compound	symmetry	case	method	remark	result
monoclinic O2Zr	No. 14	titanium–scandium complex (Ti_Zr–Sc_Zr), charge 0, spin 1/2, about C1 symmetry, nucleus: Zr with 7 O at 2.04 to 2.26 Å, 2.18 Å from the atom with the most spin	hybrid DFT (HSE06)	a lower, rearranged state exists	quadrupole coupling eQVzz/h of ⁹¹Zr 14.2 MHz; field-gradient asymmetry η 0.84; net spin on the atom (in its Voronoi cell) -0.012 electrons; net s spin on the atom (in its PAW sphere) -0.002 electrons; net p spin on the atom (in its PAW sphere) -0.001 electrons; net d spin on the atom (in its PAW sphere) -0.009 electrons
HfZrO4	Pc	La on Hf's site next to Si on Hf's site, polar orthorhombic phase, Hf and Zr in alternate (001) planes, charge 0, spin 1/2, about C1 symmetry, nucleus: Zr with 7 O at 2.05 to 2.26 Å, 2.26 Å from the atom with the most spin	PBEsol on HSE06 geometries	a lower, rearranged state exists	quadrupole coupling eQVzz/h of ⁹¹Zr -42.1 MHz; net spin on the atom (in its Voronoi cell) -0.008 electrons